Calculated properties

## amorphous InGaZnO4 with a low mass density of 5.24 g cm⁻³, O atom (bonded to 2 In and 2 Ga at 2.02 to 2.24 Å), non-defective cell, melt-quench realization 3
r2SCAN with semicore states results
remark: such values missed their lab check; a learned potential made the glass
C_Q(¹⁷O): -3.10 MHz